Computed values

crystal	system	theory	remark	result
aqueous equilibrium [Fe(H2O)6]²⁺ + C2H4O7P2⁴⁻ ⇌ [Fe(C2H4O7P2)(H2O)4]²⁻ + 2 H2O	ligand, in any protonation state: 1-hydroxyethane-1,1-diphosphonate	r²SCAN-D4/SMD//B3LYP-D4 with no outer waters	the same calculation in ωB97M-V/SMD missed its lab check; the method's mean absolute error on like measurements is 8.8 log units	log10 K_assoc at T = 25 °C 30.1
(111) face of rhodium with one tantalum atom incorporated substitutionally in its first atomic layer	-	BEEF-vdW on rescaled rev-vdW-DF2 geometries	the same calculation in rev-vdW-DF2 missed its lab check on pure metals	substitutional formation energy E_form (Ta supplied by solid tantalum, Rh removed to solid rhodium) -1.65 eV; segregation energy E_seg with respect to the same type of site at a depth of 4.3 Å (negative if this site is favoured) 0.43 eV
reaction Mo(CH2CHCH2)Cp(CO)2* + H* → Mo(CH2CHCH2)(CO)2* + CpH* on Mo(110)	-	optB88-vdW//rev-vdW-DF2	this method puts whole depositions too far uphill	energy of reaction with all species adsorbed separately 0.17 eV
amorphous In-Ga-Zn-O (In:Ga:Zn = 3:1:2)	12 O atoms (those within 4 Å of the defect) at interstitial H (charge -1; as H on metal; nearest metals Zn at 1.8 Å, In at 1.9 Å, In at 2.8 Å, Zn at 3.1 Å and Ga at 3.3 Å)	DFT (r2SCAN)	not checked against measurements; a learned potential made the glass; usually not the lowest form at this charge; without the cell's charged background, about 0.2 eV higher per unit of positive charge	mean O 1s binding energy shift in the initial-state approximation, relative to the same atoms without the defect -0.18 eV
ZrO2 in the amorphous state	one Kr atom, at one cell's bottleneck, in a ring of 5 Zr and 5 O atoms, centred 1.79 Å from the nearest atom of the undisturbed glass, closest contact Kr to O 2.52 Å	rev-vdW-DF2 on r²SCAN+rVV10 geometries	not checked against measurements; a learned potential made the glass; bonds of the glass change; a lower path may be missing	permeation energy barrier ΔE_perm (top of the easiest pathway through the glass, with the free gas as zero) 5.52 eV; diffusion energy barrier ΔE_diff (top of the easiest pathway through the glass, with the lowest-energy site as zero) 3.68 eV
a-HfO2 with a surface OH coverage of 6.7 per nm²	reaction O-H* + Ru(EtCp)2 → O-Ru(EtCp)* + EtCpH (Ru(EtCp)2 = bis(ethylcyclopentadienyl)ruthenium) at a full inhibitor layer of bis(dimethylamino)dimethylsilane (bound by SiMe2(NMe2)2 + H* → SiC4H12N* + C2H7N; 1.7 per nm²), 1.19 nm² cell, gas at 10 Pa	transition-state theory on r²SCAN+rVV10	not checked against measurements; a surface atom is drawn up, over an unknown barrier; an unconfirmed saddle; one patch of a glass that a learned potential made; the separated products may be too high; with estimated vibrations	log10 of the net rate per site in s⁻¹ at 150 °C, for this reaction in the absence of competing ones -38.8; log10 of the net rate per site in s⁻¹ at 250 °C, for this reaction in the absence of competing ones -31.7; log10 of the net rate per site in s⁻¹ at 350 °C, for this reaction in the absence of competing ones -26.9
aqueous cleavage of the Si-Si bond of SiH(OH)-SiH2 in the ring SiH(OH)(SiH2)4 (a cluster model of amorphous silicon) by water	3 further explicit waters, in pure water, direct path with no adduct	ωB97M-V/C-PCM//B3LYP-D4	this method missed its lab check; the change with temperature is unreliable	log10(k_Eyring/s⁻¹) per bond at 80 °C in pure water -2.6; log10(k_Eyring/s⁻¹) per bond at 160 °C in pure water -1.4
gas-phase dissociative electron attachment e⁻ + RuMeCl2 → RuMeCl + Cl⁻	-	B2GP-PLYP-D3(BJ)//ωB97X-D3(BJ)	not checked against measurements; a ground state's spin is unsure	minimum energy thermochemically required for the reaction at 0 K 0.13 eV